Compound & Space group & Case & Theory & Deformation potential Ξ of the conduction band [eV] \\
\hline
BePo & P63mc & temperature: 900, bands: hse06, carriers: electrons, doping: 19 & strained cells' levels (r²SCAN, without spin-orbit coupling) & 2.6 \\